{"compound": "La8GeP3Te4", "space_group": "R-3m", "system": "I substituting for Te (site 1 of 2), 1 in 8", "method": "HSE06 hybrid DFT", "remark": "doubtful: it includes the strain energy of another functional's geometry", "substitution energy E_sub [eV]": 0.89}
{"compound": "InScS3", "system": "2D form", "method": "DFT (PBEsol)", "ionization potential (IP) [eV]": 6.41}
{"compound": "Al4NiIr2Ru", "space_group": "P4mm, #99", "system": "Ru_Ir[0] defect (14-fold site), 32-atom simulation cell, with respect to the elemental phases", "method": "TPSS", "remark": "doubtful: it includes the strain energy of another functional's geometry", "E_f [eV]": 0.19}
{"compound": "BaGe2As2", "space_group": "P4_2mc, #105", "system": "P_As defect, 12.5% P-doped", "method": "HSE06 hybrid DFT", "a [Å]": 7.827, "lattice constant c [Å]": 8.679, "mean dopant–neighbour distance over the 2 closest atoms [Å]": 2.329, "lattice volume change on a per-atom basis [%]": -0.895}